Simulation summary

[r2SCAN+U] Mn2CrO4 (space group C2/c), at 300 kelvin: median free path (heat carriers) = 92 nm, median speed (heat carriers) = 3.5 km/s, median lifetime (heat carriers) = 22 ps
[r2SCAN meta-GGA] InAl2P3 (space group Cc): rms displacement at 298 K (In, a) = 0.093 Å, rms displacement at 298 K (In, b) = 0.093 Å, rms displacement at 298 K (In, c) = 0.095 Å, rms displacement at 298 K (Al, a) = 0.087 Å, rms displacement at 298 K (Al, b) = 0.087 Å, rms displacement at 298 K (Al, c) = 0.088 Å